When monoclinic C16H8N6 (P2_1/c) is calculated with r²SCAN+rVV10, the formation energy is 0.20 eV/atom.